Computed values

Q³ α-cristobalite SiO$_2$(101) surface (4.9 SiOH nm⁻²), band of the O-H stretch of weakly hydrogen-bonded OH bonded to Si (the lower in wavenumber of 2 such; 2 modes per cell) at the reacting site before the step O-H* + SiMe3(NMe2) → O-SiMe3* + HNMe2, cell area 1.6 nm²; r2SCAN+rVV10; mean length of the stretching bonds 0.968 Å; Cartesian force constant between the bond's two atoms (along the bond) 47.1 eV/Å²; hydrogen-bond length from H to O 2.30 Å